Simulation summary

formula  case  method  remark  result
pristine Cu₂O(111)  Si atom (in Cl4Si2; bonded to 2 Cl and Si, and to O of the surface; one of 2 alike) of reacted Si2Cl6 (split into Cl4Si2 (on Cu and O) and 2 × Cl (on Cu)), θ = 0.81 nm⁻²  HSE06 ΔSCF on r2SCAN+rVV10 geometries  not checked against measurements; another termination may be more stable; the surface is metastable, as it has a lower form; other products may be lower; less sure, as electrons probably drifted into a level that the hole pulls down  Si 2p3/2 core-level shift (CLS) from the line of Si with bonds to 3 Cl and to Si in gas-phase Si₂Cl₆ -2.01 eV
clean β-Si₃N₄(0001) surface  Si atom (bonded to 3 Cl and Si, and to N of the surface; one of 2 alike) of intact adsorbed Si2Cl6, θ = 0.67 nm⁻²  r2SCAN ΔSCF on r2SCAN+rVV10 geometries  not checked against measurements; the surface is metastable, as it has a lower form; partly dissociated, with a bond stretched by over 18%; at best metastable, as a reacted form is lower  Si 2p3/2 core-level shift (CLS) from the line of Si with bonds to 3 Cl and to Si in gas-phase Si₂Cl₆ -1.46 eV; initial-state Si 2p3/2 binding energy shift with respect to Si bound to 3 Cl and another Si in gaseous Si₂Cl₆ -0.05 eV; relaxation contribution to the Si 2p3/2 chemical shift, referenced to silicon bonded to 3 Cl and one Si in the free Si₂Cl₆ molecule -1.41 eV
α-cristobalite SiO2(101) with 2.4 OSiMe3 and 2.4 OH per nm²  Si atom (in a molecule with no bond to the surface; bonded to H and 3 N) of intact adsorbed SiH(NMe2)3, coverage 0.61 per nm²  PBEsol ΔSCF on r2SCAN+rVV10 geometries  not checked against measurements; one of several forms of this termination  Si 2p3/2 CLS vs. Si bonded to H and 3 N in gas-phase SiH(NMe2)3 -0.35 eV
hydroxylated (0001) surface of α-Al₂O₃ with a bridging OH density of 15.3 nm⁻²  Si atom (in C2H7NSi; bonded to H and N, and to 2 O of the surface) of the adsorbed product of the step O-H* + O-SiH(NMe2)2* → (O)2SiH(NMe2)* + HNMe2 (earlier: SiH(NMe2)3 binds at O-H and loses NMe2 as HNMe2), θ = 0.73 nm⁻²  PBEsol ΔSCF on r2SCAN+rVV10 geometries  not checked against measurements; the product may have lower forms  Si 2p3/2 CLS vs. Si bonded to H and 3 N in gas-phase SiH(NMe2)3 -0.60 eV
uncovered (111) face of In₂O₃ in its bixbyite form  Si atom (bonded to N and 3 C) of intact adsorbed SiMe3(NMe2), θ = 0.56 nm⁻²  HSE06 ΔSCF on r2SCAN+rVV10 geometries  not checked against measurements  EB(Si 2p3/2) − EB(Si 2p3/2, Si bonded to N and 3 C in SiMe3(NMe2) gas) 0.45 eV
GaAs(110) surface with every topmost Ga capped by one OH and every topmost As by one H  Si atom (in SiH3; bonded to 3 H, and to O of the surface) of the adsorbed product of the step O-H* + SiH3(NiPr2) → O-SiH3* + HNiPr2, θ = 0.74 nm⁻²  r2SCAN ΔSCF on r2SCAN+rVV10 geometries  not checked against measurements; the surface is metastable, as it has a lower form; the product may have lower forms  Si 2p3/2 core-level shift with respect to gaseous SiH₃(NiPr₂) (its Si bound to 3 H and N) -0.60 eV; initial-state Si 2p3/2 core-level binding-energy shift (reference: Si bonded to 3 H and N in gaseous SiH₃(NiPr₂)) 0.52 eV; Si 2p3/2 core-level shift, final-state (screening) term, referenced to Si bound to 3 H and N in gaseous SiH₃(NiPr₂) -1.12 eV
adsorbate-free Mo (110) facet  Si atom (in SiH2; bonded to 2 H, and to 4 Mo of the surface) of reacted SiH3Cl (split into SiH2 (on Mo), H (on Mo) and Cl (on Mo)), θ = 0.89 nm⁻²  r2SCAN ΔSCF on r2SCAN+rVV10 geometries  not checked against measurements; other products may be lower  Si 2p3/2 CLS (reference: Si bonded to 3 H and Cl in SiH₃Cl gas, WF of the adsorbate-free surface added) -4.31 eV; initial-state part of the Si 2p3/2 shift (relative to Si bonded to 3 H and Cl in gaseous SiH3Cl, after adding the adsorbate-free surface's work function) -0.50 eV; final-state (screening) part of the Si 2p3/2 shift (relative to Si bonded to 3 H and Cl in gaseous SiH3Cl, after adding the adsorbate-free surface's work function) -3.81 eV
a-InGaZnO₄ with OH coverage of 6.9 nm⁻²  Si atom (in C2H7NSi; bonded to H and N, and to 2 O of the surface) of the adsorbed product of the step O-H* + O-SiH(NMe2)2* → (O)2SiH(NMe2)* + HNMe2 (earlier: SiH(NMe2)3 binds at O-H and loses NMe2 as HNMe2), θ = 0.86 nm⁻²  HSE06 ΔSCF on r2SCAN+rVV10 geometries  not checked against measurements; one small patch, and a learned potential made the glass; the surface is metastable, as it has a lower form; the product may have lower forms  Si 2p3/2 CLS vs. Si bonded to H and 3 N in gas-phase SiH(NMe2)3 -0.19 eV